Computed values

wurtzite GaN (P63mc), neutral Ga interstitial, 36-atom cell, N-rich by DFT (PBE) → E$_{f}$ 9.16 eV